- Al-terminated V2AlC(0001)/Pb(111) interface: r2SCAN+rVV10 W_sep 1.33 J/m^2, interfacial work of adhesion (bounded above by 2γ of the metal) 0.931 J/m^2, Young–Dupré contact angle 0 degrees, metal–substrate distance 2.67 angstrom
- Fm-3m Au(111) on Cm B4C(010): r2SCAN+rVV10 shortest interatomic distance across the interface 2.08 angstrom, potential step due to the interface dipole 0.738 eV
- film of CsPbBr3(010) [Pnma] on NaBr(100) [Fm-3m]: r2SCAN+rVV10 with HSE06 band edges band offset VBM(film) − VBM(substrate) 1.51 eV, band offset CBM(film) − CBM(substrate) -2.16 eV
- Al0.6875Ga0.3125As0.4375P0.5625/In0.5Al0.5As0.625P0.375 interface grown on In0.3125Al0.6875P(110): HSE06+SOC band offset VBM(first layer) − VBM(second layer) -0.402 eV, theoretical Eg(first layer) 2.02 eV
- LaCuOSe(100) [P4/nmm]/Sr2In2O5(100) [Ima2] interface: r2SCAN+rVV10 shortest interatomic distance across the interface 2.06 angstrom, potential step due to the interface dipole 0.433 eV
- SnF3(100) [Fm-3m]/BaZrO3(100) [Pm-3m] interface: r2SCAN+rVV10 W_sep 1.47 J/m^2, shortest interatomic distance across the interface 2.03 angstrom, potential step due to the interface dipole 3.61 eV
- W0.5Mo0.5S2/PtTeSe vdW heterojunction: r2SCAN+rVV10 with HSE06 band edges (remark: this method failed a lab check: barrier for holes) band offset VBM(bottom layer) − VBM(top layer) 0.406 eV
- R3c Ag3AsS3(11-20) on Fd-3m C(111): r2SCAN+rVV10 shortest interatomic distance across the interface 1.84 angstrom
- Ag3PS4(010) [Pmn21]/AlP(111)A [F-43m] interface: r2SCAN+rVV10 W_sep 1.14 J/m^2, shortest interatomic distance across the interface 2.35 angstrom, potential step due to the interface dipole 0.461 eV
- AuSn(10-10) [P63/mmc]/Mg(0001) [P63/mmc] interface: r2SCAN+rVV10 W_sep 1.34 J/m^2, shortest interatomic distance across the interface 2.68 angstrom, junction contact potential 0.415 eV
- B13C2(0001) [R-3m]/BaTiO3(100) [Amm2] interface: r2SCAN+rVV10 (remark: this method failed a lab check: work of separation) W_sep 2.92 J/m^2
- MoO2(010) [P21/c]/Fe4N(111) [Pm-3m] interface: r2SCAN+rVV10 W_sep 3.19 J/m^2, shortest interatomic distance across the interface 1.92 angstrom, junction contact potential 1.47 eV
- YPt3(100) [Pm-3m]/Cu3TaTe4(100) [P-43m] interface: r2SCAN+rVV10 (remark: this method failed a lab check: work of separation) W_sep 1.98 J/m^2
- film of CsS(101) [Immm] on CuScS2(11-20) [P3m1]: r2SCAN+rVV10 with HSE06 band edges band offset VBM(film) − VBM(substrate) -1.17 eV, band offset CBM(film) − CBM(substrate) -0.316 eV
- Zr3Nb on amorphous HfO2: r2SCAN (remark: a learned potential made the glass; this method failed a lab check: effective work function on HfO₂) effective work function (EWF) 3.56 eV
- Ta(110) [Im-3m] on top of Zn2V2O7(110) [C2/m]: r2SCAN+rVV10 with HSE06 band edges (remark: this method failed a lab check: a barrier's change between two metals on one substrate) n-type SBH 0.277 eV, p-type SBH 3.18 eV
- Co(0001) on TiO2(001) (anatase structure): r2SCAN+rVV10 with HSE06 band edges n-type SBH 0.328 eV
- Ti5NbC3 [C2/m]: r2SCAN enthalpy of formation -0.7 eV atom⁻¹
- Ga0.75In0.25As/Ga0.25In0.75As interface grown on InP(001): HSE06+SOC band offset CBM(second layer) − CBM(first layer) -0.182 eV, band offset VBM(first layer) − VBM(second layer) 0.0219 eV, theoretical Eg(first layer) 0.609 eV, theoretical Eg(second layer) 0.448 eV
- film of BaMg2Bi2(0001) [P-3m1] on WS2(0001) [P63/mmc]: r2SCAN+rVV10 with HSE06 band edges band offset VBM(film) − VBM(substrate) 1.70 eV, band offset CBM(film) − CBM(substrate) 0.765 eV
- ZrO2(110) [Pca21]/CdSe(110) [F-43m] interface: r2SCAN+rVV10 W_sep 0.762 J/m^2, shortest interatomic distance across the interface 2.20 angstrom, potential step due to the interface dipole -1.06 eV
- film of 6H SiC(10-10) on PbZrO3(011) [Pbam]: r2SCAN+rVV10 with HSE06 band edges band offset VBM(film) − VBM(substrate) 1.64 eV, band offset CBM(film) − CBM(substrate) 1.02 eV
- LaZn(110) [Pm-3m] on top of Zn2V2O7(110) [C2/m]: r2SCAN+rVV10 with HSE06 band edges (remark: this method failed a lab check: a barrier's change between two metals on one substrate) n-type SBH 0.313 eV, p-type SBH 3.14 eV
- film of YScO3(100) [Pnma] on CaF2(110) [Fm-3m]: r2SCAN+rVV10 with HSE06 band edges band offset VBM(film) − VBM(substrate) 3.58 eV, band offset CBM(film) − CBM(substrate) 0.385 eV